DFT results

Compound; Space group; System; Theory; Result
Ge₂SbPO; Cm, No. 8; -; LDA; cell volume per atom 21.0 A^3/atom
AlPS₂Te₂; C2, No. 5; -; r2SCAN+D3(BJ); calculated band gap Eg 0.72 eV
CuBS₂; I4̄2d, No. 122; -; PBE; cell volume per atom 14.3 A^3/atom
TiMoN₂; P3̄m1, No. 164; -; PBE; ⟨vF⟩ 3.357 10⁵ m/s
Li₄AgBr₅; R3̄m, No. 166; -; PET-MAD-S 1.6 (machine-learned potential); "Hill shear modulus 17.45 GPa; Young's modulus (Voigt–Reuss–Hill average) 44.05 GPa; elastic constant C11 53.26 GPa; elastic constant C12 18.20 GPa; elastic constant C13 19.53 GPa; elastic constant C33 56.82 GPa"
Hf₂ZrC₂N; P3m1, No. 156; (0001) plane strained biaxially by +2.4%; LDA; near-Fermi-level density of states (DOS, window half-width ≈ 0.2 eV) 0.181 states/eV per atom
TiTaWCo₉; P3m1, No. 156; -; EAM (force field); "elastic constant C44 49.48 GPa; polycrystalline Poisson's ratio ν (Hill average) 0.366; longitudinal wave speed cL in a polycrystal 5.000 km/s; transverse sound velocity vt of the polycrystalline aggregate 2.296 km/s; Debye characteristic temperature from elastic data 332.6 K"
Ti₃Nb₃Al₂C₄; P3m1, No. 156; -; r²SCAN; ΔEf -0.81 eV per atom
InGa₃Te₄; P3m1, No. 156; -; PET-MAD-S 1.6+D3(BJ) (machine-learned potential); lowest q = 0 optical phonon frequency ν_opt (minus sign if imaginary) 18.94 cm^-1
BiAlO3; R3m; -; PBE; calculated band gap Eg 2.52 eV
CdGaAlSe₄; I4̄, No. 82; -; r²SCAN; "lowest q = 0 optical phonon frequency ν_opt (minus sign if imaginary) 64.78 cm^-1; mean clamped-ion dielectric constant 5.971; mean long-wavelength refractive index 2.444; refractive index difference ne − no 0.005"
MnFe₂Pt₂Ni₇; Pmm2, No. 25; -; PBE; magnetization M 1.23 Bohr magnetons per atom